First-principles data

1. Cu12AlAg3 in Immm: DFT-r2SCAN mean distance from Ag to its 12 nearest neighbours 2.638 Å
2. MnAg8Cu2 in C2/m: DFT-PBEsol mean distance from Ag to its 12 nearest neighbours 2.809 Å
3. FeAg5PdCu2 in Fmm2: DFT-PBEsol mean distance from Ag to its 12 nearest neighbours 2.782 Å
4. Pd3AgHg3 intermetallic in #12: DFT-r2SCAN mean distance from Ag to its 12 nearest neighbours 2.959 Å, mean distance from Hg to its 12 nearest neighbours 2.943 Å
5. Mn4Pt2CuAg intermetallic in #21: DFT-r2SCAN (remark: not the ground state) mean distance from Ag to its 12 nearest neighbours 2.780 Å
6. Ag5Pd3 intermetallic in #12: DFT-r2SCAN mean distance from Ag to its 12 nearest neighbours 2.849 Å, mean distance from Pd to its 12 nearest neighbours 2.842 Å
7. Ti2Pt6Cu3Ag intermetallic in #8: DFT-r2SCAN mean distance from Ag to its 12 nearest neighbours 2.761 Å, mean distance from Cu to its 12 nearest neighbours 2.732 Å
8. Mg2Au3Ag3Hg in Cm: DFT-PBEsol mean distance from Ag to its 12 nearest neighbours 2.898 Å, mean distance from Hg to its 12 nearest neighbours 2.929 Å
9. Rh4Cu3Ag2 intermetallic in #44: DFT-r2SCAN mean distance from Ag to its 12 nearest neighbours 2.729 Å
10. Ni4Au2Ag3 intermetallic in #12: DFT-r2SCAN mean distance from Ag to its 12 nearest neighbours 2.735 Å
11. Pd6Ag7Hg intermetallic in #5: DFT-r2SCAN mean distance from Ag to its 12 nearest neighbours 2.855 Å, mean distance from Hg to its 12 nearest neighbours 2.873 Å
12. TiCu5Ag3 intermetallic in #44: DFT-r2SCAN mean distance from Ag to its 12 nearest neighbours 2.755 Å
13. Pd2Au5Ag2 in C2/m: DFT-r2SCAN mean distance from Ag to its 12 nearest neighbours 2.886 Å
14. MnAu6Ag2 intermetallic in #12: DFT-PBEsol mean distance from Ag to its 12 nearest neighbours 2.877 Å
15. Cu4Ag2Al9 in C2: DFT-r2SCAN mean distance from Ag to its 12 nearest neighbours 2.755 Å, mean distance from Cu to its 12 nearest neighbours 2.720 Å
16. IrNiAg5 in Cm: DFT-r2SCAN mean distance from Ag to its 12 nearest neighbours 2.823 Å
17. scandium silver rhodium germanide (Sc3Ag2RhGe3) in #38: DFT-r2SCAN mean distance from Ag to its 12 nearest neighbours 2.948 Å
18. Co2Cu4AgAl in Pmm2: DFT-r2SCAN mean distance from Ag to its 12 nearest neighbours 2.690 Å
19. Ni3AlAg2Cu9 intermetallic in #8: DFT-r2SCAN mean distance from Ag to its 12 nearest neighbours 2.647 Å, mean distance from Al to its 12 nearest neighbours 2.645 Å